{"formula": "cubic Rb6O(AsO4)Cl", "sg": "F-43m", "xc": "r2SCAN with spin–orbit coupling", "valence-band spin splitting [meV]": 0.00, "conduction-electron spin splitting [meV]": 0.00}
{"formula": "YPt4Ga", "sg": "Cmcm", "xc": "r2SCAN", "principal EFG component Vzz at the Y site [×10²¹ V/m²]": -2.32, "EFG asymmetry parameter η at the Y site": 0.45, "principal EFG component Vzz at the Ga site [×10²¹ V/m²]": 4.59, "EFG asymmetry parameter η at the Ga site": 0.94, "size of the Ga NMR quadrupolar coupling CQ [MHz]": 19.0, "highest NQR transition frequency for Ga [MHz]": 10.8}
{"formula": "monoclinic Ba3Pd2As4", "sg": "C2/m", "xc": "r2SCAN+rVV10", "absorptive part of the interband relative permittivity at 0.5 eV": 9.8, "absorptive part of the interband relative permittivity at 0.75 eV": 5.8, "absorptive part of the interband relative permittivity at 1 eV": 8.7, "absorptive part of the interband relative permittivity at 1.25 eV": 8.3, "absorptive part of the interband relative permittivity at 1.5 eV": 13, "absorptive part of the interband relative permittivity at 2 eV": 14}
{"formula": "monoclinic Zr4Ni", "sg": "C2/m", "xc": "r2SCAN", "first-neighbor distance r(Zr–Ni) [Å]": 2.73}
{"formula": "tetragonal MoPd3Pt4", "sg": "I4/mmm", "xc": "r2SCAN", "first-neighbor distance r(Mo–Pt) [Å]": 2.73, "first-neighbor distance r(Pd–Pt) [Å]": 2.73, "closest Pd–Pd contact distance [Å]": 2.77}
{"formula": "triclinic Zr13Ru2", "sg": "P-1", "xc": "r2SCAN", "first-neighbor distance r(Zr–Ru) [Å]": 2.63, "closest Zr–Zr contact distance [Å]": 2.95}
{"formula": "Ba2SrSnS4", "sg": "Imma", "xc": "r2SCAN+rVV10", "compression modulus [GPa]": 52}
{"formula": "rhombohedral Ga7Sn6", "sg": "R-3m", "xc": "r2SCAN", "spectral width of the indefinite-permittivity range [eV]": 0.00, "average interband dielectric loss factor ε″ over the 800–2500 nm band": 114}